DFT results

Within AM05, TiNbO4 (space group I-4m2) (+4.5% uniaxial strain along [001]) is found to have a magnetic moment per atom of 0.11 μB/atom.
Within PET-MAD-S 1.6 (machine-learned potential), W3GeSi5 (space group Imm2) (+0.8% biaxial strain in the (001) plane) is found to have an elastic strain energy of 2.311 meV per atom and an average in-plane normal stress (+ tensile, − compressive) of 3.329 GPa.
Within WC, tetragonal tin dioxide (space group #137) is found to have a m$_e$* of 0.15 m_e. Experimentally, SnO2 (rutile, P42/mnm) has an electron mass of 0.24 m_e.
Heusler AlCu$_2$Zr (space group #225) was studied in DFT-LDA (remark: doubtful: it includes the strain energy of another functional's geometry), where its ΔH$_f$ equals -0.36 eV atom⁻¹.
hexagonal AlInO$_3$ (space group #194) (under 3 GPa) was studied in DFT (PBEsol), where its mean atomic volume equals 10.8 Å^3/atom.
monoclinic CuF$_3$Fe (space group #14) was studied in PBE+U, where its theoretical E$_g$ sampled on the k-grid (possibly larger than the full-zone gap, set to 0 when less than 0.1 eV) equals 0.95 eV.
Within PBE+D3(BJ), hexagonal Ga$_3$NSe$_3$ (space group #189) (under 4.5 GPa) is found to have a mean atomic volume of 22.2 Å^3/atom.
rhombohedral C$_2$HfW (space group #166) was studied in DFT (PBEsol), where its mean density of states in a window of roughly ±0.4 eV centred on E$_F$ equals 0.283 states/eV per atom.